Al2 Pt1 Rh1 (space group Fm-3m)
functional: DFT-PBEsol
density of states N(E) averaged over approximately EF ± 0.2 eV: 0.635 states/eV per atom
average Fermi velocity: 4.878 10⁵ m/s
direction-averaged ωp: 6.500 eV
product of resistivity and electron mean free path, averaged over directions: 7.670 10⁻¹⁶ Ω m²
energy relative to the I4/mmm phase: 28.62 meV/atom

Sr2Mn2OSe2F2 (space group I4/mmm), at 12 GPa
functional: r²SCAN-L
remark: doubtful
density of states N(E) averaged over approximately EF ± 0.2 eV: 0.193 states/eV per atom

La2Fe2Al2C (space group C2/m), -0.8% biaxial strain in the (001) plane
functional: optB88-vdW
density of states N(E) averaged over approximately EF ± 0.2 eV: 0.682 states/eV per atom

Co1 Ru7 (space group Fm-3m)
functional: DFT-r2SCAN
density of states N(E) averaged over approximately EF ± 0.2 eV: 0.951 states/eV per atom
G_VRH: 209.7 GPa
Hill-averaged Young's modulus: 517.7 GPa
elastic stiffness c11: 526.7 GPa
elastic stiffness c12: 223.8 GPa
elastic stiffness c44: 260.8 GPa

Hf2 In1 N1 (space group R3m)
functional: LAK
density of states N(E) averaged over approximately EF ± 0.2 eV: 0.342 states/eV per atom
average Fermi velocity: 5.405 10⁵ m/s

Pb1 Sb1 Ti2 Zr2 (space group I4mm)
functional: WC
density of states N(E) averaged over approximately EF ± 0.2 eV: 0.879 states/eV per atom

Al3 Ga1 In2 Sr2 Zn2 (space group C2), same cell size and shape as Sr2Zn2In2Cd3Ga
functional: N12
density of states N(E) averaged over approximately EF ± 0.2 eV: 0.329 states/eV per atom

Cu2 Ga1 Ti1 (space group Fm-3m)
functional: DFT (LDA)
density of states N(E) averaged over approximately EF ± 0.2 eV: 0.392 states/eV per atom
average Fermi velocity: 5.219 10⁵ m/s

Mg1 Zr3 (space group Pmmm), same cell size and shape as Zr3Zn
functional: optB86b-vdW
density of states N(E) averaged over approximately EF ± 0.2 eV: 0.969 states/eV per atom

B1 In3 P4 (space group P-4m2), same cell size and shape as Ga3BP4
functional: DFT (LDA)
density of states N(E) averaged over approximately EF ± 0.2 eV: 0.087 states/eV per atom

Ge1 Nb1 (space group P6_3/mmc)
functional: DFT-PBEsol
density of states N(E) averaged over approximately EF ± 0.2 eV: 0.905 states/eV per atom
average Fermi velocity: 4.476 10⁵ m/s
direction-averaged ωp: 5.796 eV
intraband plasma frequency ωp (E ∥ ab): 5.305 eV
bare c-axis plasma frequency ωp,c: 6.670 eV
product of resistivity and electron mean free path, averaged over directions: 7.667 10⁻¹⁶ Ω m²

Co1 Cu8 (space group I4/mmm), same cell size and shape as Cu8Al
functional: optPBE-vdW
density of states N(E) averaged over approximately EF ± 0.2 eV: 0.602 states/eV per atom
electron spin polarization in an energy window around EF: -49.81 %
largest local magnetic moment (spin contribution): 1.388 μB

Co1 N1 Pd1 Pt2 (space group P4/mmm)
functional: DFT-HSE06
density of states N(E) averaged over approximately EF ± 0.2 eV: 0.329 states/eV per atom
electron spin polarization in an energy window around EF: -26.86 %
largest local magnetic moment (spin contribution): 2.527 μB

TaRh (space group P4/nmm)
functional: MS-PBEl
density of states N(E) averaged over approximately EF ± 0.2 eV: 0.862 states/eV per atom
average Fermi velocity: 3.912 10⁵ m/s

Cu1 Nb1 Ru2 (space group Fm-3m)
functional: WC
density of states N(E) averaged over approximately EF ± 0.2 eV: 1.133 states/eV per atom
average Fermi velocity: 3.326 10⁵ m/s

Li1 O1 (space group P4_2/mmc), same cell size and shape as AgO
functional: DFT-HSE06
density of states N(E) averaged over approximately EF ± 0.2 eV: 0.673 states/eV per atom
average Fermi velocity: 3.271 10⁵ m/s